Crystal	Symmetry	System	Functional	Remark	Result	lab value
Pb2InNbO6 (lead indium niobate)	R3	-	hybrid DFT (HSE06)	-	theoretical E_gap 3.9 eV	-
Chevrel-phase SrMo6S8	-	-	DFT (r2SCAN)	-	maximum local magnetic moment 0.16 μB; unsigned degree of spin polarisation at EF 18 %	-
IrO3 (iridium trioxide)	Pnma	-	r²SCAN+rVV10	-	net magnetic moment μ 0.0 μB/atom	-
CaWMoO7	Pma2	-	DFT (r2SCAN)	-	bulk modulus K 54 GPa	-
cubic Ca3AsN	-	-	DFT (r2SCAN)	-	mass density 3.26 g/cm3; signed distance to the hull of all other phases (positive above) 6 meV/atom; cohesive energy per atom 4.07 eV/atom	-
PaN (protactinium nitride)	Fm-3m	-	DFT (r2SCAN)	-	cell volume per atom 15 Å³ per atom	-
TlSc2AsSe2	P-3m1	-	hybrid DFT (HSE06)	-	theoretical Eg (direct) 1.46 eV	-
Sc2Ni3Be14	R-3m	-	DFT (r2SCAN)	-	heat of formation -0.3 eV/atom	-
Rh3Be2Si	P-3m1	ion: Be, by: vacancy, directions: 1	r²SCAN (on a learned potential's structures, which DFT didn't relax again where its forces were small, with any size correction from that potential's own relaxations)	-	Be migration energy Em (vacancy mechanism) 1.45 eV	-
LiCu3I4	P-43m	-	r²SCAN+rVV10	-	theoretical Eg (direct) 2.09 eV	-
BaHfSe2S	Pnma	-	r²SCAN+rVV10	-	cell volume per atom 26 Å³ per atom	-
tetragonal BaO2	I4/mmm	-	hybrid DFT (HSE06)	-	theoretical Eg (direct) 3.72 eV; mass density 5.66 g/cm3; signed distance to the hull of all other phases (positive above) -205 meV/atom	density = 5.43 g/cm³ (tetragonal)
Eu3SbN	Pm-3m	-	DFT (r2SCAN)	-	bulk modulus K 58 GPa	-
Na2PtSe2	Cmc21	-	DFT (r2SCAN)	-	theoretical E_gap 1.1 eV	-
Lu3GaO6	Cmc21	-	DFT (PBE)	-	mass density 8.90 g/cm3; signed distance to the hull of all other phases (positive above) 17 meV/atom; cohesive energy per atom 6.48 eV/atom	-
BaCaPt	Pnma	-	DFT (r2SCAN)	-	heat of formation -0.7 eV/atom	-
ZnCoSi2O6	C2/c	-	r²SCAN+U	-	cell volume per atom 11 Å³ per atom	-
MgSiH3F9	R3	-	DFT (r2SCAN)	-	heat of formation -2.7 eV/atom	-
PaO (protactinium monoxide)	Fm-3m	no spin	DFT (r2SCAN)	-	mass density 13.77 g/cm3; cohesive energy per atom 7.16 eV/atom; density of states at the Fermi energy 2.04 per eV per atom	PaO (Fm-3m): density = 13.43 g/cm³
LaPt4B4	P42/n	-	DFT (PBE)	-	net magnetic moment μ 0.0 μB/atom	-
NdScSb	I4/mmm	-	DFT (PBE)	4f moments left out	maximum local magnetic moment 0.34 μB; net magnetization 0.00 T; unsigned degree of spin polarisation at EF 0.0 %; lowest energy among non-FM spin configurations, referenced to FM -1 meV per magnetic atom	-
Mg2CrRuO6	R3	-	DFT (r2SCAN)	-	net magnetic moment μ 0.0 μB/atom	-
NaTbCl4	P-1	-	vdW-DF-cx	-	mass density 3.61 g/cm3; signed distance to the hull of all other phases (positive above) 8 meV/atom	-
hexagonal dicobalt phosphide	-	-	DFT (PBE)	-	mass density 7.68 g/cm3; signed distance to the hull of all other phases (positive above) 77 meV/atom; cohesive energy per atom 5.01 eV/atom; density of states at the Fermi energy 1.15 per eV per atom	Co2P (Pnma): density = 7.55 g/cm³ (X-ray)